Computed values

Calculations on In2GaAlSe6 (R3, no. 146) with r²SCAN (remark: doubtful: it includes the strain energy of another functional's geometry) yield a formation energy of -0.66 eV atom⁻¹.
Calculations on ZnSe2O5 (C2/c) with GGA-PBEsol yield a formation energy of -1.01 eV atom⁻¹. Measurements on ZnSe2O5 (Pbcn) find a formation enthalpy of -888.3 kJ/mol (298 K, approximate, derived from dissolution enthalpy, acid solution calorimetry).
With LDA, we obtain for O$_{5}$SSn (Pnma) (remark: doubtful: it includes the strain energy of another functional's geometry) a formation energy of -1.62 eV atom⁻¹.
With GGA-PBE, we obtain for Hf$_{2}$O$_{6}$PbSr (P4/mmm) (remark: doubtful: it includes the strain energy of another functional's geometry) a formation energy of -2.86 eV atom⁻¹.
With LDA, we obtain for KO$_{6}$ScSn$_{2}$ (Amm2) a formation energy of -2.18 eV atom⁻¹.
With PBE+U, we obtain for K$_{2}$Mn$_{3}$O$_{14}$Si$_{5}$ (P-1) a formation energy of -2.76 eV atom⁻¹.
With MACE-MPA-0 (machine-learned potential), we obtain for Co$_{6}$MnPt (P4/mmm) a formation energy of 0.01 eV atom⁻¹.
Calculations on CoMnScZr (P4mm) with GGA-PBEsol yield a formation energy of -0.17 eV atom⁻¹.